Calculated properties

Compound & Functional & Remark & Thermochemical threshold energy at 0 K [eV] \\
\hline
gas-phase dissociative ionization e⁻ + BMe3(OMe2) → BMe2(OMe2)⁺ + CH3 + 2 e⁻ & r²SCAN-D4//ωB97X-D3(BJ) & not checked against measurements & 8.19 \\
the gas-phase dissociative electron attachment e⁻ + Cr(CO)4(PF3) → Cr(CO)4⁻ + PF3 & r²SCAN-D4//ωB97X-D3(BJ) & not checked against measurements & -0.36 \\
gas-phase dissociative ionization e⁻ + Zr(OMe)3(OSiMe3) → Zr(OMe)2(OSiMe3) + OCH3⁺ (rearranged) + 2 e⁻ & PBE0-D3(BJ)//ωB97X-D3(BJ) & not checked against measurements & 12.06 \\
gas-phase dissociative electron attachment e⁻ + AsMe2(tBu) → AsMe2⁻ + tBu & CCSD(T)//ωB97X-D3(BJ) & not checked against measurements & 1.82 \\